DFT results

formula & system & functional & remark & result \\
\hline
gaseous Hf(NiPr2)(OMe)3 & name: (diisopropylamido)trimethoxohafnium & ωB97X-D3(BJ) & - & Hirshfeld charge of the hafnium atom 0.79 e; q_Hirsh(NiPr₂) -0.13 e; lowest charge on any coordinated methoxy group from Hirshfeld population analysis -0.23 e; highest Hirshfeld charge on a methoxy ligand -0.20 e \\
gaseous Hf(NMe2)3(OAc)⁻ & doublet, anion of: (acetato)tris(dimethylamido)hafnium & ωB97X-D3(BJ) & the ion is at best metastable & Hirshfeld charge of the hafnium atom 0.74 e; stockholder (Hirshfeld) charge on each dimethylamido ligand -0.32 e; Hirshfeld charge on the acetato ligand -0.79 e; Hf Hirshfeld spin population 0.05; Hirshfeld spin on each dimethylamide ligand 0.01; Hirshfeld spin population on the acetato ligand 0.93 \\